## monoclinic HfO2 in P2_1/c, pair made of an interstitial H atom and a Sn dopant on a Hf site, total spin moment of 1 μB in the 0 charge state and 0 μB in the -1 charge state, with a metastable structure in the 0 charge state
HISS results
remark: one charge is never the lowest (negative U); it has rearranged away from the named sites; the host also self-traps holes; such values missed their lab check
vertical luminescence energy for valence-band hole capture, initial defect charge -1: 1.42 eV
vertical optical transition energy for hole ionization at q = 0: 5.28 eV

## Si, pair made of a substitutional S dopant and a substitutional Pt dopant, total spin moment of 1 μB in the -1 charge state and 0 μB in the -2 charge state, with a metastable structure in the -1 charge state
DFT (r2SCAN) results
remark: it has rearranged away from the named sites; one charge is never the lowest (negative U); such energies were too low in their lab check
vertical transition energy for radiative electron capture, initial charge state -1: 0.46 eV
vertical optical transition energy for hole ionization at q = -1: 0.32 eV

## 4H-SiC, pair made of a vacancy on the Si sublattice and a B dopant on a C site, at h-C and h-Si lattice sites, total magnetization 0 μB for q = +1 and 1 μB for q = 0
hybrid DFT (HSE06) results
remark: one charge is never the lowest (negative U); the same atoms are lower as another defect; the spin is unsure; it has rearranged away from the named sites; such energies were too low in their lab check
vertical transition energy for radiative electron capture, initial charge state +1: 0.36 eV
Franck-Condon photoionization energy for electron release from charge 0: 1.46 eV
vertical luminescence energy for valence-band hole capture, initial defect charge 0: 1.68 eV
vertical optical transition energy for hole ionization at q = +1: 2.78 eV

## ordered Hf0.5Zr0.5O2 in Pc, pair made of an interstitial H atom and a W dopant on a Hf site, total spin moment of 2 μB in the +1 charge state and 1 μB in the 0 charge state, with a metastable structure in the 0 charge state
DFT (r2SCAN) results
remark: the host also self-traps holes; such energies were too low in their lab check
vertical luminescence energy for valence-band hole capture, initial defect charge 0: 3.03 eV

## beta-Ga2O3, pair made of a vacancy on the Ga sublattice and a Hf dopant on a Ga site, 4-fold O-coordinated Ga site (mean distance 1.84 Å) and 4-fold O-coordinated Ga site (mean distance 1.84 Å), total magnetic moment 2 μB for q = +2 and 1 μB for q = +1
hybrid DFT (HSE06) results
remark: one charge is never the lowest (negative U); the pair isn't bound at some charges; such energies were too low in their lab check
vertical transition energy for radiative electron capture, initial charge state +2: 0.42 eV

## AlN, Hf dopant on an Al site, spin magnetic moments of 0 and 1 μB in charge states +1 and 0, respectively
HISS results
remark: such values missed their lab check
vertical transition energy for radiative electron capture, initial charge state +1: 0.30 eV
Franck-Condon photoionization energy for electron release from charge 0: 2.31 eV
vertical luminescence energy for valence-band hole capture, initial defect charge 0: 4.31 eV
vertical optical transition energy for hole ionization at q = +1: 6.31 eV

## alpha-quartz SiO2 in P3_221, pair made of an interstitial Li atom and a C dopant on an O site, total spin moment of 2 μB in the +1 charge state and 1 μB in the 0 charge state, with a metastable structure in the 0 charge state
DD-r2SCAN results
remark: the pair isn't bound at some charges; such values missed their lab check
vertical transition energy for radiative electron capture, initial charge state +1: 3.90 eV
Franck-Condon photoionization energy for electron release from charge 0: 6.66 eV
vertical luminescence energy for valence-band hole capture, initial defect charge 0: 3.92 eV
vertical optical transition energy for hole ionization at q = +1: 6.68 eV

## InGaZnO4 in P2/m, W on In's site next to a vacancy of Ga, with its cations ordered, on the In site with 6 O neighbours at a mean 2.19 Å, net spin 1 μB at charge +1 and 0 μB at charge 0, in a metastable form at charge +1
hybrid DFT (HSE06) results
remark: the same atoms are lower as another defect; such energies were too low in their lab check
vertical transition energy for radiative electron capture, initial charge state +1: 0.97 eV
Franck-Condon photoionization energy for electron release from charge 0: 2.92 eV
vertical luminescence energy for valence-band hole capture, initial defect charge 0: 0.10 eV
vertical optical transition energy for hole ionization at q = +1: 2.05 eV

## GaN, pair made of interstitial N and a Sc dopant on a Ga site, spin magnetic moments of 1 and 2 μB in charge states +2 and +1, respectively
HISS results
remark: such values missed their lab check
vertical transition energy for radiative electron capture, initial charge state +2: 1.55 eV
vertical optical transition energy for hole ionization at q = +2: 2.51 eV

## cubic Y2O3 in Ia-3, Cu dopant on an Y site, Y site type: 6 × O at mean 2.28 Å, spin polarization 1 μB at q = +1 and 2 μB at q = 0, metastable minimum used for q = +1
hybrid DFT (HSE06) results
remark: may be a broken-symmetry spin state; such energies were too low in their lab check
vertical transition energy for radiative electron capture, initial charge state +1: 3.93 eV

## monoclinic ZrO2 in P21/c, Cu on Zr's site, net spin 1 μB at charge -2 and 0 μB at charge -3
hybrid DFT (HSE06) results
remark: the host also self-traps holes; such energies were too low in their lab check
vertical luminescence energy for valence-band hole capture, initial defect charge -3: 3.02 eV
vertical optical transition energy for hole ionization at q = -2: 5.22 eV

## A-La2O3, C dopant on an O site, total spin moment of 0 μB in the +6 charge state and 1 μB in the +5 charge state, with a metastable structure in the +6 charge state
DFT (r2SCAN) results
remark: one charge is never the lowest (negative U); an unsure charge correction; such energies were too low in their lab check
vertical transition energy for radiative electron capture, initial charge state +6: 0.79 eV

## sapphire (Al2O3), As dopant on an O site, total spin moment of 0 μB in the +3 charge state and 1 μB in the +2 charge state, with a metastable structure in the +2 charge state
HISS results
remark: it has rearranged away from the named sites; one charge is never the lowest (negative U); such values missed their lab check
vertical transition energy for radiative electron capture, initial charge state +3: 2.33 eV
Franck-Condon photoionization energy for electron release from charge +2: 6.36 eV
vertical luminescence energy for valence-band hole capture, initial defect charge +2: 3.08 eV
vertical optical transition energy for hole ionization at q = +3: 7.11 eV

## cubic diamond (C), pair made of a substitutional O dopant and a substitutional Be dopant, spin magnetic moments of 1 and 0 μB in charge states -1 and -2, respectively
DD-r2SCAN results
remark: such values missed their lab check
vertical transition energy for radiative electron capture, initial charge state -1: 0.58 eV
Franck-Condon photoionization energy for electron release from charge -2: 1.07 eV
vertical luminescence energy for valence-band hole capture, initial defect charge -2: 4.51 eV
vertical optical transition energy for hole ionization at q = -1: 5.01 eV

## rutile (TiO2), Ni dopant on a Ti site, spin magnetic moments of 1 and 2 μB in charge states -1 and -2, respectively
hybrid DFT (HSE06) results
remark: depends on the cell's size; such energies were too low in their lab check
vertical transition energy for radiative electron capture, initial charge state -1: 1.39 eV

## hexagonal GeO2, vacancy on the O sublattice, total spin moment of 1 μB in the +1 charge state and 0 μB in the 0 charge state, with a metastable structure in the 0 charge state
DFT (r2SCAN) results
remark: one charge is never the lowest (negative U); such energies were too low in their lab check
vertical transition energy for radiative electron capture, initial charge state +1: 0.36 eV
Franck-Condon photoionization energy for electron release from charge 0: 2.75 eV
vertical luminescence energy for valence-band hole capture, initial defect charge 0: 1.46 eV
vertical optical transition energy for hole ionization at q = +1: 3.86 eV

## GaAs, Ga antisite on the As site, spin magnetic moments of 0 and 1 μB in charge states 0 and -1, respectively
hybrid DFT (HSE06) results
remark: the spin is unsure; such energies were too low in their lab check
vertical transition energy for radiative electron capture, initial charge state 0: 0.45 eV
Franck-Condon photoionization energy for electron release from charge -1: 1.09 eV
vertical luminescence energy for valence-band hole capture, initial defect charge -1: 0.26 eV
vertical optical transition energy for hole ionization at q = 0: 0.90 eV

## β-Si3N4 in P6_3/m, interstitial Ta atom, spin magnetic moments of 2 and 1 μB in charge states +1 and 0, respectively
hybrid DFT (HSE06) results
remark: such energies were too low in their lab check
vertical transition energy for radiative electron capture, initial charge state +1: 1.45 eV
Franck-Condon photoionization energy for electron release from charge 0: 2.69 eV
vertical luminescence energy for valence-band hole capture, initial defect charge 0: 3.08 eV
vertical optical transition energy for hole ionization at q = +1: 4.32 eV

## antiferrodistortive SrTiO3, Os dopant on a Ti site, spin magnetic moments of 2 and 3 μB in charge states +2 and +1, respectively
DFT (r2SCAN) results
remark: depends on the cell's size; may include a distortion of the host itself; such energies were too low in their lab check
vertical transition energy for radiative electron capture, initial charge state +2: 0.67 eV
Franck-Condon photoionization energy for electron release from charge +1: 2.17 eV
vertical luminescence energy for valence-band hole capture, initial defect charge +1: 0.13 eV
vertical optical transition energy for hole ionization at q = +2: 1.63 eV

## cubic In2O3, Ru dopant on an In site, indium site having 6 oxygen neighbours, mean distance 2.18 Å, excess of spin-up over spin-down worth 3 μB at charge +2 and 2 μB at charge +1
hybrid DFT (HSE06) results
remark: such energies were too low in their lab check
vertical transition energy for radiative electron capture, initial charge state +2: 0.55 eV
Franck-Condon photoionization energy for electron release from charge +1: 1.98 eV

## Ge, pair made of an interstitial Li atom and a single vacancy, spin magnetic moments of 2 and 1 μB in charge states -1 and -2, respectively
DFT (r2SCAN) results
remark: the spin is unsure; depends on the cell's size; less sure for a partly filled level; such energies were too low in their lab check
vertical transition energy for radiative electron capture, initial charge state -1: 0.17 eV
Franck-Condon photoionization energy for electron release from charge -2: 0.23 eV
vertical luminescence energy for valence-band hole capture, initial defect charge -2: 0.21 eV
vertical optical transition energy for hole ionization at q = -1: 0.28 eV